mBEEF run on Sr2SbBr (space group R-3m, No. 166) finished: calculated band gap = 1.70 eV
DFT-HSE06 run on Al2TeSSe (space group Cc, No. 9) finished: calculated band gap = 3.34 eV
PBEsol+D3 run on Po2Bi2S, nanosheet, two layers, turned 180°, Po over Po finished: calculated band gap = 0.38 eV
optB88-vdW run on AgYTe2 (space group P-3m1, No. 164) finished: calculated band gap = 0.63 eV
TM run on Ba4Cu3Ag3 (space group P2/m), 1 + 1 superlattice finished: calculated band gap = 0.00 eV
DFT-PBEsol run on FeB-type TiSi (space group Pnma, No. 62) finished: calculated band gap = 0.00 eV [lab value: band gap 0 eV (metallic, no gap)]
r2SCAN+D3(BJ) run on BiHfTe, nanosheet, two layers, parallel, Te over Te finished: calculated band gap = 0.00 eV
DFT-HSE06 run on NiAs-type TiSe (space group P63/mmc) finished: calculated band gap = 0.00 eV
WC run on AuCuLaGe2 (space group I-4m2, No. 119) finished: calculated band gap = 0.00 eV
DFT-HSE06 run on TiZrHf2N2 (space group P2/m, No. 10), 2 + 2 superlattice finished: calculated band gap = 0.00 eV
DFT-HSE06 run on Pt2Ni2Ti (space group P2/m, No. 10), 1 + 1 superlattice finished: calculated band gap = 0.00 eV
HSE06+D3(BJ) run on SnHfS4 (space group C2/m, No. 12) finished: calculated band gap = 0.91 eV
mBEEF run on tetragonal TiBaO3 finished: calculated band gap = 2.30 eV [lab value: band gap 3.2 eV (undoped)]
DFT-HSE06 run on Al2PtNiZr8 (space group P422, No. 89) finished: calculated band gap = 0.00 eV
HSE06+D3 run on NbS2H, nanosheet, two layers, parallel, S over H finished: calculated band gap = 2.76 eV
AM05 run on AgIn3SbAsSe2 (space group Pmm2), 3 + 3 superlattice finished: calculated band gap = 0.00 eV